Computed values

O adsorbed on clean Pt(111), coverage 22.5 nm⁻², reaction 1/2 O2(g) → O(surface), A = 0.80 nm² per surface cell; r²SCAN+rVV10 (remark: this method missed its lab check; a rebuilt layer, which a real surface needn't reach; r2SCAN+rVV10's magnetism here may be an artefact); mean reaction energy between zero coverage and this coverage: -0.85 eV; ΔE_r averaged over the coverage interval starting at 15.0 nm⁻² and ending at this coverage: -0.74 eV
polar o-phase (Pca21) HfO2 (101) film with 8 layers of metal ions and vacuum on both sides, polar axis ∥ c, surface O-to-F exchange (2 F per O) at a coverage of 1 exchanged O per 36 Å² on each face; r²SCAN+rVV10 (remark: the same calculation in HSE06 missed its lab check; it may have no barrier to the lower form; only metastable; the k-mesh can miss a band edge); ionisation energy from the bulk band edge (polarisation's positive face): 7.44 eV; ionization energy from the bulk VBM at the negative polar surface: 9.79 eV
the gas-phase ion-pair formation e⁻ + Pd(PF3) → Pd⁺ + PF3⁻ + e⁻; ωB97M-V//ωB97X-D3(BJ) (remark: not checked against measurements; unsure, as CCSD(T) disagrees); thermochemical threshold at 0 K: 10.35 eV
the reaction Al(CH3)2Br* → Al(CH3)2* + Br* on Mo(111); rev-vdW-DF2; Al-Br separation at the saddle point for the dissociating bond: 3.90 Å; magnitude of the imaginary frequency at the transition state in the rigid-slab approximation: 44 1/cm; net atomic Bader charges summed over the adsorbate in the transition state: -0.38 e; E_ZPE(TS) − E_ZPE(IS): 0.00 eV
a-Si3N4 slab terminated by NH2 (4.3 nm⁻²) and NH (4.3 nm⁻²), reaction [C6H4N3]* + Ru(tmm)(CO)3 → [C6H4N3]Ru(tmm)(CO)2* + CO (Ru(tmm)(CO)3 = tricarbonyl(trimethylenemethane)ruthenium) at a full inhibitor layer of benzotriazole (bound by benzotriazole + NH2* → C6H4N3* + NH3; 3.4 per nm²), less one molecule per cell,, A = 1.16 nm², P = 10 Pa; transition-state theory on ωB97M-V//r²SCAN+rVV10 (remark: not checked against measurements; from a constrained structure, not a true saddle; its edge-sharing tetrahedra may be unusually reactive; one patch of a glass that a learned potential made; the slab has a lower form; with estimated vibrations); log k (base 10, k in s⁻¹) for the surface reaction from the adsorbed state at 250 °C: -4.1
alpha-quartz SiO2 in P3221, C(Si)-Hf(Si) pair, charge 0, C1 symmetry, local vibrational mode: the 3rd highest of 5, in a phonon gap; RPBE at r²SCAN's lattice (remark: its lab check passed, but had no case like this; the structure may be metastable in r2SCAN); harmonic frequency ω: 916 1/cm
amorphous In-Ga oxide (In:Ga = 3:1), O atom (neighbours In at 2.17 Å (which has 4 O), In at 2.20 Å (6 O), In at 2.21 Å (5 O), In at 2.42 Å (5 O); 2.63 Å from the defect) at an O vacancy (charge 0; the missing O was bonded to 3 In; nearest metals In at 1.8 Å, In at 2.2 Å, In at 2.3 Å, In at 2.8 Å and Ga at 3.8 Å), 1 eV broadening, energy scale calibrated to ZnO's measured peak; LAK with a full core hole on r²SCAN geometries (remark: such values missed their lab check; a learned potential made the glass); oxygen K-edge XAS onset (0.25 Mb cross-section threshold): 530.81 eV; absorption-weighted mean photon energy ⟨E⟩ at the O K edge from 528 to 548 eV: 537.79 eV; location of the 1st of 5 maxima in the O K-edge absorption cross-section: 532.8 eV; position of the 2nd of 5 oxygen K-edge absorption peaks: 535.1 eV; energy of the 3rd of 5 absorption maxima at the oxygen K edge: 537.6 eV; oxygen K-edge absorption peak energy (4th of 5 peaks): 541.3 eV
loss of one H atom from adsorbed PH3 to the Al/Rh-terminated RhAl(110) surface, leaving PH2* and H*; RPBE//rev-vdW-DF2 (remark: not checked against measurements); reaction energy with each species adsorbed separately: -0.49 eV
amorphous InGaZnO4 of low density (5.53 g/cm³), O atom (neighbours Ga at 1.90 Å (which has 4 O), Zn at 1.95 Å (5 O), In at 2.07 Å (4 O); 2.65 Å from the defect) at an O vacancy holding one H (charge +1; as H on metal; the missing O was bonded to 4 In; nearest metals In at 2.2 Å, In at 2.3 Å, In at 2.5 Å, In at 2.5 Å and Ga at 3.5 Å); HSE06 ΔSCF on r²SCAN geometries (remark: not checked against measurements; a learned potential made the glass; without the cell's charged background, about 0.2 eV higher per unit of positive charge); O 1s core-level binding energy shift relative to the O average in the defect-free film: 0.46 eV
Ta(CH3OH)(CH3O)(NH2) adsorbate on an ε-TaN(10-11) slab with N termination; r²SCAN+rVV10//rev-vdW-DF2 (remark: the same calculation in rev-vdW-DF2 missed its lab check); formation energy E_f with respect to solid tantalum and gaseous CH4, H2O, NH3 and H2: -1.97 eV
Cu2O(100) slab with 5.6 bridge-bonded OH per nm² (native Cu oxide model), reaction [C2H5O]* + MoCl5 → Cl* + [C2H5O]MoCl4 at a full inhibitor layer of ethanol (bound by EtOH + OH* → C2H5O* + H2O; 5.6 per nm²), less one molecule per cell,, A = 1.43 nm², P = 10 Pa; transition-state theory on r²SCAN+rVV10 (remark: not checked against measurements; from a constrained structure, not a true saddle; with estimated vibrations); Arrhenius activation energy E_a with the adsorbed state as initial state, T = 400 °C: 0.64 eV; log₁₀ of the Arrhenius prefactor for the surface reaction starting from the adsorbed state, in s⁻¹, at 400 °C: 13.5; log k (base 10, k in s⁻¹) for the surface reaction from the adsorbed state at 400 °C: 8.7; log10 of the probability of reaction per gas-surface collision at 400 °C: 0.0
amorphous indium gallium zinc oxide with an atomic ratio of In:Ga:Zn = 5:1:3, Zn atom (neighbours O at 1.93, 1.96, 1.99 and 2.00 Å; nearest metal Zn at 2.94 Å; 2.61 Å from the defect) at interstitial H (charge +1; as a hydroxyl; nearest metals Zn at 2.6 Å, In at 2.8 Å, Zn at 2.8 Å, In at 2.9 Å and Ga at 3.0 Å); HSE06 on r²SCAN geometries (remark: such values missed their lab check; a learned potential made the glass; includes a lasting rearrangement of the glass); C_Q(⁶⁷Zn): 17.4 MHz; electric field gradient asymmetry parameter: 0.83
wurtzite AlN in P63mc, Hg on Al's site, in its lowest form at each charge; DD-r²SCAN (remark: not checked against measurements); trap level E_t − E_v (0/-1): 1.73 eV; pressure derivative of the (0/-1) level position above the valence-band maximum: 3 meV/GPa; ∂(E_CBM − ε(0/-1))/∂P: 41 meV/GPa
dissociation step *CH3CH → *CH3 + *CH on the (111) facet of Cu; rev-vdW-DF2 (remark: not checked against measurements); reaction energy with each species adsorbed separately: 0.79 eV
zinc blende ZnSe in F-43m, Co(i), each chemical potential set to the energy per atom of the pure element; rev-vdW-DF2 with HSE06 band edges (remark: a lower state may be missing; not checked against measurements); midgap formation energy: 2.24 eV; most stable charge state with the Fermi level at midgap: 1 e
the reaction NH3* + Cl* → NH2* + HCl* on Mo/Si-terminated tetragonal MoSi2(110); rev-vdW-DF2 (remark: this method missed its lab check); E_TS − E_IS, with the reactants adsorbed separately as the initial state: 1.53 eV
amorphous-phase Al3O3N, one H2 molecule, at the bottleneck of one simulation cell, within a ring of 4 Al and 4 O, centered 1.89 Å from the nearest atom of the unperturbed glass, shortest contact H···O 1.96 Å; r²SCAN+rVV10 (remark: a learned potential made the glass; bonds of the glass change; for the intact gas, which may also react with the glass); hop length: 1.5 Å; Δr_max of the glass atoms (initial to final state of the jump): 1.1 Å; ΔE‡ for that one hop from the shallower to the deeper site (coarser settings): 0.17 eV; single-hop migration barrier from the deeper site (coarser settings): 0.70 eV
thermal ALD of Ni2Si on Ni-terminated δ-Ni2Si(100) (axes b < a < c) from Ni(EtCp)2, then SiHCl3, then H2, doses: 10 Pa for 2 s then 100 Pa for 10 s then 100 Pa for 10 s, with 5 s purges; a mean-field microkinetic model on rev-vdW-DF2 (worse than guessing on published processes) (remark: this model missed its lab check; growth from the precursor alone may be false; the model has no sink for the precursor's carbon, so any that stays limits growth; by-products leave only because the model's crowding weakens their binding; unlimited, CVD-like growth from an endless supply of gas, with solid C favoured; may be a numerical spike); net Ni atom uptake per ALD cycle at 300 °C: 0.42 atoms/nm²; net Si atom uptake per ALD cycle at 300 °C: 0.21 atoms/nm²
V_O defect in a stack of a-SiO2 sandwiched between TaN(001) electrodes, with added O at an areal density of 4.0 nm⁻², within the amorphous SiO2 layer, d = 7.6 Å from the electrode's outermost plane, interface 1, 2 Si neighbours, 8.0×10¹³ cm^-2; LAK (remark: one site in one model; not checked against measurements); formation energy at the metal gate Fermi level, chemical potential from O2 molecules: 6.12 eV; segregation energy of this site's O to the nearer interface (negative = segregation favored): 2.25 eV
amorphous indium gallium zinc oxide with an atomic ratio of In:Ga:Zn = 4:2:3, O atom (bonded to 1 In, 2 Ga and 1 Zn; 2.91 Å from the defect) at interstitial H (charge +1; as a hydroxyl; nearest metals Ga at 2.4 Å, Zn at 2.5 Å, In at 2.5 Å, Zn at 2.7 Å and In at 2.7 Å); r²SCAN (remark: such values missed their lab check; a learned potential made the glass; the sign means little, as η is near 1); ¹⁷O NMR quadrupolar coupling parameter C_Q: 2.36 MHz; electric field gradient asymmetry parameter: 0.94
HfN in Fm-3m, Li migration by the vacancy mechanism, on Hf's site, paired with a vacancy of Hf; r²SCAN (remark: not checked against measurements; activation energies built on it missed their lab check); E_m (3D): 3.66 eV; energy of the highest solute–vacancy exchange transition state above the lowest-energy solute–vacancy pair: 1.44 eV
dissociation of ReH4⁻ into ReH3 and H⁻ in the gas phase; ωB97M-V//ωB97X-D3(BJ) (remark: not checked against measurements; a ground state's spin is unsure); D(0 K): 3.58 eV
gas-phase DEA reaction TaF5(CO) + e⁻ → TaF4(CO) + F⁻; r²SCAN-D4//ωB97X-D3(BJ) (remark: not checked against measurements); thermochemical threshold at 0 K: 2.52 eV
bare Co(0001), reaction Hf(NMe2)4 → C8H23HfN4* + H* (by C-H scission; Hf(NMe2)4 = tetrakis(dimethylamido)hafnium) at a full inhibitor layer of 3-hexyne (bound by hexyne → C6H9* + ½ H2; 3.4 per nm²), 1.47 nm² cell, gas at 10 Pa; transition-state theory on optB88-vdW//r²SCAN+rVV10 (remark: not checked against measurements; a higher saddle may lie on the way; with estimated vibrations); Arrhenius activation energy E_a with the adsorbed state as initial state, T = 250 °C: 2.28 eV; log k (base 10, k in s⁻¹) for the surface reaction from the adsorbed state at 250 °C: -12.1; log10 of the probability of reaction per gas-surface collision at 250 °C: -23.0